{"compound": "Sn_In with added H near the a-HfO2/a-In2O3 interface", "system": "depth in a-In2O3 = 3.0 Å, relative to interface 1", "method": "r²SCAN", "remark": "one site in one model; includes a wider rearrangement of the stack; not checked against measurements", "H dissociation energy to interstitial H 4.9 Å into a-In2O3, E_F at the VBM of a-In2O3 [eV]": -0.29}